Simulation summary

r2SCAN+rVV10//rev-vdW-DF2 run on the reaction CH3CH2C* → CH3CHC* + H* on Si-terminated NiSi2(111) (remark: the same calculation in rev-vdW-DF2 missed its lab check) finished: activation energy from the adsorbed reactant = 0.79 eV
r2SCAN+rVV10//rev-vdW-DF2 run on CH3CH2CH2CH(ads) → CH3CH2CH2C(ads) + H(ads) on Si-terminated NbSi2(10-12) (remark: the same calculation in rev-vdW-DF2 missed its lab check) finished: activation energy from the adsorbed reactant = 0.58 eV
r2SCAN+rVV10//rev-vdW-DF2 run on CCHCHCO(ads) → CCHCHC(ads) + O(ads) on the Ni(111) surface (remark: the same calculation in rev-vdW-DF2 missed its lab check) finished: activation energy from the adsorbed reactant = 1.02 eV
r2SCAN+rVV10//rev-vdW-DF2 run on reaction Si(CH3)3(N(CH3)2)* → Si(CH3)2(N(CH3)2)* + CH3* on W(110) (remark: the same calculation in rev-vdW-DF2 missed its lab check) finished: activation energy from the adsorbed reactant = 0.50 eV, E_a,app (from the gas-phase reactant) = -0.88 eV
RPBE//rev-vdW-DF2 run on elementary step Mo(OH)Cl4* + * → MoCl4* + OH* on Mo(111) (remark: the path may rise further; only an estimate, as no saddle converged; further bonds break past the saddle) finished: activation energy from the adsorbed reactant = 0.01 eV
rev-vdW-DF2 run on the reaction CH3NH* → CH3N* + H* on Mo/N-terminated β-Mo2N(001) (remark: this method missed its lab check) finished: activation energy from the adsorbed reactant = 1.13 eV
r2SCAN+rVV10//rev-vdW-DF2 run on SiF2N(CH3)2* → N(CH3)2* + SiF2* on the Si-terminated C49-TiSi2(021) surface (a < c < b) (remark: the same calculation in rev-vdW-DF2 missed its lab check) finished: activation energy from the adsorbed reactant = 0.76 eV
RPBE//rev-vdW-DF2 run on reaction [CH3][N]1[Si]2[N]([CH3])[C]12[CH3]* → cyclo[C(CH3)N(CH3)SiN(CH3)]* on Ir(111) (remark: an earlier saddle may be higher; further bonds break past the saddle) finished: activation energy from the adsorbed reactant = 2.03 eV
RPBE//rev-vdW-DF2 run on the reaction Ru(cymene)(chd)* → Ru(cyclo[C(CH(CH3)2)CHCHC(CH2)CHCH])(chd)* + H* on Ru(0001), chd: 1,3-cyclohexadiene, cymene: p-cymene (remark: the reactant is unbound in this method, so this means little) finished: activation energy from the adsorbed reactant = 0.42 eV
rev-vdW-DF2 run on the reaction TiHCl3* → TiCl3* + H* on Al-terminated Al3Ti(110) (remark: this method missed its lab check) finished: activation energy from the adsorbed reactant = 0.76 eV
r2SCAN+rVV10//rev-vdW-DF2 run on elementary step CH2CNC* + * → CH2C* + CN* on Co(0001) (remark: the same calculation in rev-vdW-DF2 missed its lab check) finished: activation energy from the adsorbed reactant = 0.19 eV
r2SCAN+rVV10//rev-vdW-DF2 run on decomposition of chemisorbed or physisorbed CH3N(CH3)CH2C to surface-bound CH3N(CH3)CHC and H on Al/Ni-terminated NiAl(110) (remark: the same calculation in rev-vdW-DF2 missed its lab check) finished: activation energy from the adsorbed reactant = 0.67 eV
rev-vdW-DF2 run on the reaction Rh(hfac)(CO)2* → Rh(CO)2* + hfac* on Rh(211), hfac: hexafluoroacetylacetonate (remark: this method missed its lab check; DFT didn't follow the whole path) finished: activation energy from the adsorbed reactant = 0.54 eV, E_a,app (from the gas-phase reactant) = -3.35 eV
rev-vdW-DF2 run on the reaction Ti(N(CH3)2)2Cp(NH)* → Ti(N(CH3)2)2(Cp)* + NH* on N/Ti-terminated TiN(100) (remark: this method missed its lab check; only an estimate, as no saddle converged) finished: activation energy from the adsorbed reactant = 1.76 eV
rev-vdW-DF2 run on decomposition of chemisorbed or physisorbed CH3CH(CH3)CH3 to surface-bound CH3CH(CH2)CH3 and H on Al/Co-terminated CoAl(110) (remark: this method missed its lab check) finished: activation energy from the adsorbed reactant = 0.69 eV, E_a,app (from the gas-phase reactant) = 0.22 eV
rev-vdW-DF2 run on the reaction SiN* → N* + Si* on Al/Rh-terminated RhAl(110) (remark: this method missed its lab check; only an estimate, as no saddle converged) finished: activation energy from the adsorbed reactant = 1.18 eV
rev-vdW-DF2 run on reaction cyclo[CH(Si)CHCHCHCH]* → (Cp)* + Si* on Si-terminated MnP-type RhSi(011) (axes b < a < c) (remark: this method missed its lab check) finished: activation energy from the adsorbed reactant = 0.35 eV
r2SCAN+rVV10//rev-vdW-DF2 run on SiClI(ads) → SiCl(ads) + I(ads) on Ni-terminated δ-Ni2Si(100) (axes b < a < c) (remark: the same calculation in rev-vdW-DF2 missed its lab check; an adsorbate has partly split; the saddle has no imaginary mode on a rigid slab) finished: activation energy from the adsorbed reactant = 0.53 eV
RPBE//rev-vdW-DF2 run on Al(CH3)3Cl(ads) → Al(CH3)3(ads) + Cl(ads) on the Cu(111) surface (remark: only an estimate, as no saddle converged; the top lies below the separated reactants or products) finished: activation energy from the adsorbed reactant = 0.08 eV
rev-vdW-DF2 run on reaction CH2N* → CH2* + N* on Si-terminated ZrSi2(021) (axes c < a < b) (remark: this method missed its lab check) finished: activation energy from the adsorbed reactant = 0.83 eV
RPBE//rev-vdW-DF2 run on the reaction SiI2OCH(CH2N(CH3)2)(CH3)* → SiIOCH(CH2N(CH3)2)(CH3)* + I* on Ni/Si-terminated NiSi(111) finished: activation energy from the adsorbed reactant = 0.15 eV
rev-vdW-DF2 run on bond scission of adsorbed Al(C2H5)2F that gives Al(C2H5)F* and C2H5* on the Al-terminated (110) surface of Al3Ta (remark: this method missed its lab check; the top lies below the separated reactants or products) finished: activation energy from the adsorbed reactant = 0.05 eV, E_a,app (from the gas-phase reactant) = -1.69 eV
optB88-vdW//rev-vdW-DF2 run on Ta(NH2)F3* → Ta(NH)F3* + H* on the N-terminated ε-TaN(10-11) surface (remark: the same calculation in rev-vdW-DF2 missed its lab check) finished: activation energy from the adsorbed reactant = 1.17 eV
optB88-vdW//rev-vdW-DF2 run on dissociation step *CH3NCH → *CH3N + *CH on the (111) facet of Al3Sc terminated by both Al and Sc (remark: the same calculation in rev-vdW-DF2 missed its lab check) finished: activation energy from the adsorbed reactant = 0.73 eV